DFT results

Compound; Case; Functional; Remark; Result
molecular O2 at an interstitial site in a-In-Zn-O (In:Zn atomic ratio 5:1); site: beside a void, species at charge 0: triplet O2, metal bonds: none for one O and In at 2.46 Å for the other, Fermi level: CBM, reference: O2 gas; DFT-r2SCAN; "a learned potential made the glass; not checked against measurements, and a related check on crystals missed; without dispersion; one site in one model; in a larger cell the conduction band may take its electrons"; formation energy at charge -2 0.42 eV
N adatom on Ir(111) precovered with 5.8 CH per nm²; surface cell area 1.03 nm²; optB88-vdW//rev-vdW-DF2; the same calculation in rev-vdW-DF2 missed its lab check on clean surfaces; "formation energy w.r.t. NH3(g) + H2(g) 0.98 eV; change in adsorption energy relative to the clean surface (positive = weaker binding) 0.47 eV"
cyclo[C(CH3)N(CH3)SiHN(CH3)](ads) on Co(0001); -; RPBE//rev-vdW-DF2; the same calculation in rev-vdW-DF2 missed its lab check; reaction energy of formation from gaseous CH4, NH3, SiH4 and H2 5.22 eV
CF3* on Rh(111); -; rev-vdW-DF2; this method missed its lab check; reaction energy to form it from the gases HF, CH4 and H2 2.10 eV
self-trapped-hole peroxide center with net charge +2 in amorphous In-Zn mixed oxide ([In]:[Zn] = 1:5); on atoms within a few Å of an O site at the top of the valence band, originally bonded to Zn at 1.97 Å, Zn at 1.98 Å, Zn at 2.09 Å, In at 2.10 Å, Fermi level at the conduction band minimum, against the perfect film; DFT-HSE06; "a learned potential made the glass; not checked against measurements, and a related check on crystals missed; one site in one model"; formation energy at charge +2 2.80 eV
interstitial H atom in the vicinity of the a-Al2O3/a-InGa3Zn2O8 interface; distance to interface 2 = 0.1 Å, in a-InGa3Zn2O8, CN(O) = 1 at q = +1, CN(Ga) = 1 and CN(In) = 1 at q = -1, EF - E_VBM(a-InGa3Zn2O8) = 0, μ referenced to H2 molecules; HISS; "one site in one model; includes a wider rearrangement of the stack; not checked against measurements"; formation energy of the defect with charge q = +1 -4.30 eV
Cl_i in a-In-Zn-O (In:Zn = 1:1); mean over sites, Fermi level at the conduction band minimum, against ½Cl2; DD-PBE0; "a learned potential made the glass; not checked against measurements"; formation energy at charge -1 -0.65 eV
Ti(HCl)(NH) on N/Ti-terminated TiN(100); -; rev-vdW-DF2; this method missed its lab check; formation energy (reference phases: Ti(s), HCl(g), NH3(g), H2(g)) 0.15 eV